Computed values

Task: estimate the r2SCAN0 result for Hg3Cd3Se5Te [P3m1].
Answer: calculated direct gap E_g,dir 0.732 eV

Task: estimate the optB88-vdW result for Ag2SrS2 [I41/amd].
Answer: calculated direct gap E_g,dir 2.155 eV

Q: What does HSE06+D3(BJ) give for Ti4Se5S3 [Pm] (on the lattice of Hf4Se5S3)?
A: The calculated direct gap E_g,dir is 0.744 eV.

Task: estimate the r2SCAN+D4 result for C14H4S12 [P21].
Answer: calculated direct gap E_g,dir 1.444 eV

Q: What does AM05 give for Ag2MgGeS4 [I-42m]?
A: The calculated direct gap E_g,dir is 0.827 eV.

Task: estimate the r2SCAN meta-GGA result for Al6AsP5 [Cm] (+2% strain applied along the [001] axis).
Answer: calculated direct gap E_g,dir 2.114 eV

Q: What does HSE06 hybrid DFT give for InAg2F5 [Cmcm]?
A: The calculated direct gap E_g,dir is 3.012 eV.

Task: estimate the HSE03 result for Cd2Hg2Te3S [P1].
Answer: calculated direct gap E_g,dir 0.560 eV

Q: What does HSE06 hybrid DFT give for ordered In0.5Al0.5Sb0.5As0.5 [R3m]?
A: The calculated direct gap E_g,dir is 0.210 eV.

Task: estimate the DD-r2SCANH result for ZnAl2SiN4 [I-42m] (on the lattice of ZnAl2GeN4).
Answer: calculated direct gap E_g,dir 5.476 eV

Q: What does vdW-DF-cx give for ordered PbS0.2Te0.8 [R-3m] ((11-20) biaxial strain, ε_∥ = +2.25%, ε_⊥ = 0)?
A: The calculated direct gap E_g,dir is 0.794 eV.

Q: What does HSE06 hybrid DFT give for BiTiSrNaO6 [F-43m] (same cell size and shape as NaSrZrBiO6)?
A: The calculated direct gap E_g,dir is 1.673 eV.